Simulation summary

gas-phase ion-pair formation e⁻ + Cr(CO)5(SMe2) → Cr(CO)5⁻ + Me2S⁺ + e⁻ | B2GP-PLYP-D3(BJ)//ωB97X-D3(BJ) (remark: not checked against measurements; spin-contaminated) | 0 K thermochemical threshold energy 8.49 eV
adsorbed CO on Al/Cu-terminated η2-CuAl(001), axes b < c < a, cell cross-section 1.23 nm^2 | RPBE//rev-vdW-DF2 (remark: not checked against measurements; the surface itself rearranges; a forced packing, past saturation) | average E_ads at 13.0 adsorbates/nm², negative for exothermic adsorption 0.01 eV
unpassivated clean InAs(110) surface, reaction PH2C(CH3)3(g) → PHC(CH3)3* + H* (dissociative adsorption; PHC(CH3)3 goes to the In atom and H to the As atom) at two bonded surface atoms (bare In and bare As), periodic surface cell, 1.57 nm² | RPBE//r²SCAN+rVV10 (remark: r2SCAN+rVV10 missed its lab check on barriers) | activation energy with respect to the adsorbed reactant 1.38 eV | TS energy vs. separated reactants 1.19 eV | activation energy of the reverse reaction 0.88 eV
TaI5 + Si2H6 → Ta(SiH3)I4 + SiH3I (silylation, gas phase) | ωB97X-D3(BJ) | entropy change of the reaction at 298 K and 1 bar 10.3 J/(mol K)